Calculated properties

Compound & Symmetry & System & Method & Remark & CBM effective mass [m_0] & experimental value \\
\hline
27R-silicon carbide & R3m, No. 160 & -1% (0001) biaxial strain & GFN1-xTB (tight binding) & - & 0.56 & unstrained SiC (phase not stated): electron mass = 0.6 m_e \\
ordered ZnSe₀.₅Te₀.₅ & Pm, No. 6 & - & r²SCAN & - & 0.12 & - \\
Ti₂SrGeO₆ & P4/mmm, No. 123 & at 4 GPa & mBJ & doubtful & 0.74 & - \\
BaSrTi2O6 & P4mm & +0.8% uniaxial strain along [110] & GGA-PBEsol & - & 0.57 & - \\
GaB₅N₃P₃ & Amm2, No. 38 & - & r2SCAN+D3(BJ) & - & 0.22 & - \\
ordered Hf₀.₅Zr₀.₅S₀.₇₅Se₁.₂₅ & P3m1, No. 156 & biaxially strained by +3% in the (0001) plane, cell otherwise fixed & DFT-LDA & - & 0.53 & - \\
ordered SrZr₀.₅Hf₀.₅O₃ & Amm2, No. 38 & at 2 GPa & GGA-PBE & - & 0.57 & - \\
ordered Hf₀.₂₅Zr₀.₅Ti₀.₂₅O₂ & P2, No. 3 & at 6 GPa & GGA-PBE & - & 0.77 & - \\
LaYAl2O6 & Fm-3m & - & GGA-PBE & - & 0.50 & - \\
ZnPbF₄ & Cmc2₁, No. 36 & - & r²SCAN & - & 0.86 & - \\
TaLi₂AsO₆ & R3̄, No. 148 & in the Li₂TaNbO₆ lattice & PBE+U & - & 0.59 & - \\
orthorhombic strontium stannate & Pnma, No. 62 & - & GGA-PBEsol & - & 0.40 & - \\
rutile (titanium dioxide) & - & +3% (001) biaxial strain & DFT-LDA & doubtful & 0.81 & unstrained TiO2 (anatase, I41/amd): electron mass = 1 m_e (approximate) \\
LiNbO3-type lithium tantalate & - & under uniaxial strain of +1.5% in the [112̄0] direction & r²SCAN & - & 0.97 & - \\
ordered GeSe₀.₅Te₀.₅ & Pmn2₁, No. 31 & +1.12% [001]/[010] shear strain & DFT-LDA & - & 0.32 & - \\
CaZnPI & R3m & - & GGA-PBE & - & 0.51 & - \\
SnSi4Ge5 & I-4 & +0.8% uniaxial strain along [001] & GFN1-xTB (tight binding) & doubtful & 0.30 & - \\
SnPb₂Te₄ & Ama2, No. 40 & - & AM05 & - & 0.43 & - \\
ordered W₀.₅Mo₀.₅O₃ & Pmm2, No. 25 & +1.5% (010) biaxial strain & GGA-PBE & doubtful: the gap is so narrow that the bands may be inverted & 0.23 & - \\
ordered Sc₀.₃₇₅In₀.₂₅Al₀.₃₇₅N & Cm, No. 8 & Cm-ordered, unlike-pair fraction 67% & revPBE & doubtful & 1.24 & - \\
In4GaAl2P7 & R3m & - & GGA-PBEsol & - & 0.12 & - \\
Sc2BN3 & P63mc & - & r²SCAN & - & 0.35 & - \\
Y₃Si₆N₁₁ & P4bm, No. 100 & at 3 GPa & GGA-PBE & doubtful & 2.05 & - \\
AlGaBN₃ & Cm, No. 8 & at 16 GPa & rev-vdW-DF2 & - & 0.56 & - \\